Calculated properties

RPBE ΔSCF on r2SCAN+rVV10 geometries predicts that a Zr atom (bonded to 4 N, and to 2 Ru of the surface) of intact adsorbed Zr(NEtMe)4 on bare (0001)-oriented ruthenium surface (adsorbate coverage of 0.63 per nm²) (remark: not checked against measurements; less sure for a transition metal in a compound) has a core-level Zr 3d5/2 binding-energy shift (relative to Zr bonded to 4 N in gaseous Zr(NEtMe)4, after adding the adsorbate-free surface's work function) of -0.21 eV.
r2SCAN ΔSCF on r2SCAN+rVV10 geometries predicts that a surface Zr atom (bonded to H and 6 O; 1.2 Å below the adsorbate-free surface's top heavy atom) beside intact adsorbed Si2H6 on ZrO2(-111) (monoclinic, hydroxylated, bridging OH at 4.5 nm⁻²) (adsorbate coverage of 0.75 per nm²) (remark: its lab check passed, but had no case like this; a bond of the surface opens; less sure for a transition metal in a compound) has a Zr 3d5/2 chemical shift referenced to the substrate's own Zr 3d5/2 line of 0.03 eV, an initial-state Zr 3d5/2 chemical shift referenced to the substrate signal of 0.10 eV and a Zr 3d5/2 XPS shift due to final-state effects, measured from the substrate's own peak of -0.07 eV.
PBEsol ΔSCF on r2SCAN+rVV10 geometries predicts that a Zr atom (bonded to 4 Cl, and to 2 N of the surface) of intact adsorbed ZrCl4 on AlN (10-10) face with all top aluminum sites singly occupied by NH2 and all top nitrogen sites singly occupied by hydrogen (adsorbate coverage of 1.08 per nm²) (remark: not checked against measurements; less sure for a transition metal in a compound) has a Zr 3d5/2 CLS relative to Zr coordinated to 4 Cl in an isolated ZrCl4 molecule of -3.22 eV.
r2SCAN ΔSCF on r2SCAN+rVV10 geometries gives a Zr atom (in Cl3Zr; bonded to 3 Cl, and to 2 O of the surface) of reacted ZrCl4 (split into Cl3Zr (on Al and O) and Cl (on Al)) on bare amorphous Al2O3 (coverage 0.90 per nm²) (remark: not checked against measurements; one small patch, and a learned potential made the glass; other products may be lower; less sure for a transition metal in a compound) a Zr 3d5/2 CLS relative to Zr coordinated to 4 Cl in an isolated ZrCl4 molecule of -0.66 eV, an initial-state contribution to the Zr 3d5/2 core-level shift relative to Zr bonded to 4 Cl in gas-phase ZrCl4 of 0.14 eV and a final-state term of ΔBE(Zr 3d5/2) vs. gas-phase ZrCl4 (reference Zr bonded to 4 Cl) of -0.80 eV.